Simulation summary

Task: estimate the r2SCAN+rVV10 result for the reaction O-[C3H9Si]* + SiH(NMe2)3 → O-SiH(NMe2)2* + [C3H9Si]NMe2 (SiH(NMe2)3 = tris(dimethylamino)silane) at a full inhibitor layer of (dimethylamino)trimethylsilane (bound by SiMe3(NMe2) + H* → SiC3H9* + C2H7N; 2.8 per nm²), less one molecule per cell, on amorphous SiO2 with 4.1 OH per nm² (1.45 nm² cell) (remark: one patch of a glass that a learned potential made; the slab has a lower form).
Answer: smaller reactive Si-N separation at the transition state 1.91 angstrom, larger reactive Si-N separation at the transition state 1.93 angstrom, smaller reactive Si-O separation at the transition state 2.26 angstrom and larger reactive Si-O separation at the transition state 2.27 angstrom